Computed values

Compound, Space group, Case, Theory, Remark, Result
4H-SiC, P63mc, "vanadium (V, which isn't a vacancy) on Si's site next to interstitial F, in its lowest form at each charge", HSE, not checked against measurements, "change in formation energy at a hydrostatic volume change of -1.5% (charge -2, Fermi level at the valence band top) 321 meV; change in formation energy at a hydrostatic volume change of +1.5% (charge -2, Fermi level at the valence band top) -314 meV; change in formation energy at -2% biaxial strain in the (001) plane (charge -2, Fermi level at the valence band top) 590 meV; change in formation energy at +2% biaxial strain in the (001) plane (charge -2, Fermi level at the valence band top) -944 meV; change in formation energy at -1% strain under uniaxial stress along [100] in the most favourable orientation (charge -2, Fermi level at the valence band top) 0 meV; change in formation energy at +1% strain under uniaxial stress along [100] in the most favourable orientation (charge -2, Fermi level at the valence band top) -231 meV"
monoclinic HfO2, P21/c, "Si on Hf's site next to Ta on Hf's site, in its lowest form at each charge", HSE, not checked against measurements, "change in formation energy at a hydrostatic volume change of -1.5% (charge +1, Fermi level at the valence band top) -103 meV; change in formation energy at a hydrostatic volume change of +1.5% (charge +1, Fermi level at the valence band top) 83 meV; change in formation energy at -2% biaxial strain in the (001) plane (charge +1, Fermi level at the valence band top) -465 meV; change in formation energy at +2% biaxial strain in the (001) plane (charge +1, Fermi level at the valence band top) 165 meV; change in formation energy at -1% strain under uniaxial stress along [100] (charge +1, Fermi level at the valence band top) -32 meV; change in formation energy at +1% strain under uniaxial stress along [100] (charge +1, Fermi level at the valence band top) 24 meV"
AlN, -, "substitutional Y on the Al site neighboring substitutional Zn on the Al site (YAl–ZnAl), charge-state-specific ground-state geometry", HSE, not checked against measurements, change in formation energy at a hydrostatic volume change of -1.5% (charge 0) 310 meV; change in formation energy at a hydrostatic volume change of +1.5% (charge 0) -304 meV; change in formation energy at -2% biaxial strain in the (001) plane (charge 0) 781 meV; change in formation energy at +2% biaxial strain in the (001) plane (charge 0) -840 meV; change in formation energy at -1% strain under uniaxial stress along [100] in the most favourable orientation (charge 0) 133 meV; change in formation energy at +1% strain under uniaxial stress along [100] in the most favourable orientation (charge 0) -154 meV
rutile SnO₂, P4₂/mnm, "substitutional N on the O site neighboring substitutional Zn on the Sn site (NO–ZnSn), charge-state-specific ground-state geometry", HSE, the supercell may bias an open shell's anisotropy; not checked against measurements, change in formation energy at a hydrostatic volume change of -1.5% (charge 0) 63 meV; change in formation energy at a hydrostatic volume change of +1.5% (charge 0) -77 meV; change in formation energy at -2% biaxial strain in the (001) plane (charge 0) -69 meV; change in formation energy at +2% biaxial strain in the (001) plane (charge 0) 0 meV; change in formation energy at -1% strain under uniaxial stress along [100] in the most favourable orientation (charge 0) -44 meV; change in formation energy at +1% strain under uniaxial stress along [100] in the most favourable orientation (charge 0) -37 meV